First-principles data

anatase TiO2 with 1 Y for Ti and 1 interstitial H in 8 formula units (lowest arrangement found, stress-free, space group P1, the ideal anatase cell's axes a ≤ b) was studied in r²SCAN+rVV10 (remark: not checked against measurements; the cell is polar, so this may be a frozen ferroelectric's response; includes local shifts around the defects), where its polarization P from ionic displacements and formal charges equals 5.8 μC cm⁻².
TiO2:Al,Ta (rutile, 1 Al_Ti + 1 Ta_Ti in 8 f.u.) (film orientation: (101), in-plane lattice: clamped to MoO2, space group: P1, configuration: lowest in energy found, axes: ideal rutile cell) was studied in r²SCAN+rVV10 (remark: not checked against measurements; for one orientation of the dopants; the cell is polar, so this may be a frozen ferroelectric's response; undoped rutile TiO2 comes out much too soft; includes local shifts around the defects), where its polarization P from ionic displacements and formal charges equals 4.9 μC cm⁻².
a periodic (001) heterostructure of alternating SrTiO3 and CaHfO3 perovskite layers (1 and 1 cation planes in turn, stress-free, space group Pc, pseudocubic axes a ≤ b) was studied in GGA-PBEsol (remark: not checked against measurements; the cell is polar, so this may be a frozen ferroelectric's response; omits the quantum motion that keeps real SrTiO3 non-polar), where its polarization P from ionic displacements and formal charges equals 19.0 μC cm⁻².
CaTiO3 in its perovskite form ((111) film clamped to the lattice of SrRuO3, space group Pc, pseudocubic axes a ≤ b ≤ c) was studied in GGA-PBEsol (remark: not checked against measurements; the cell is polar, so this may be a frozen ferroelectric's response), where its polarization P from ionic displacements and formal charges equals 17.3 μC cm⁻².